| compound | symmetry | theory | atomic volume [Å3/atom] |
|---|---|---|---|
| NNb10Zr | P4/nmm, No. 129 | r2SCAN meta-GGA | 17.1 |